First-principles data

monoclinic Ca₃GaN₃ in C2/m, monoclinic / r2SCAN / net magnetic moment μ 0.00 μB per atom
tetragonal ordered MgTe₀.₈Se₀.₂ in I4̄m2, tetragonal / HSEsol / net magnetic moment μ 0.00 μB per atom
LiCuAl2Se4 in I-4 / r2SCAN / net magnetic moment μ 0.00 μB per atom
Ba2Zn3As2O2 in I4/mmm / r2SCAN / net magnetic moment μ 0.00 μB per atom
Ca4MnSe5 in I-4 / r2SCAN+rVV10 (remark: the magnetic order is undecided) / net magnetic moment μ 0.50 μB per atom
In5Se5Cl in P21/m / r2SCAN+rVV10 / net magnetic moment μ 0.00 μB per atom
orthorhombic LuRuH₃ in Cmcm, orthorhombic / r2SCAN / net magnetic moment μ 0.00 μB per atom
hexagonal YNi₄In₆ in P6̄m2, hexagonal / r2SCAN / net magnetic moment μ 0.00 μB per atom
Cd3BeTe4 in I-42m / r2SCAN / net magnetic moment μ 0.00 μB per atom
orthorhombic Co₂CuGe₂ in Pmma, orthorhombic / r2SCAN / net magnetic moment μ 0.18 μB per atom
monoclinic Ag₂HgSiSe₃S in Cm, monoclinic / r2SCAN+rVV10 / net magnetic moment μ 0.00 μB per atom
O'3-NaNiO₂ / r2SCANh / net magnetic moment μ 0.00 μB per atom
orthorhombic WSn₂ in Fddd, orthorhombic / r2SCAN / net magnetic moment μ 0.00 μB per atom
tetragonal Nb₄N₅ in I4/m, tetragonal / r2SCAN+rVV10 / net magnetic moment μ 0.00 μB per atom
MgCd3S4 in Pmn21 / r2SCAN+rVV10 / net magnetic moment μ 0.00 μB per atom
trigonal Co₄Ni₇Cu in P3̄m1, trigonal / r2SCAN (remark: the magnetic order is undecided) / net magnetic moment μ 1.03 μB per atom